1. RuCo5Ni2Al18 in Cm: DFT-PBE volume 14.1 Å³ per atom
2. LiNiP2O7 in C2, biaxial ε∥ = -0.8%, (100) plane: SevenNet-0 (machine-learned potential) volume 10.9 Å³ per atom
3. Sc2Te2Se in I-4m2: SevenNet-0 (machine-learned potential) volume 30.4 Å³ per atom
4. CrSBr in Pmmn, 2 GPa: rev-vdW-DF2 volume 20.6 Å³ per atom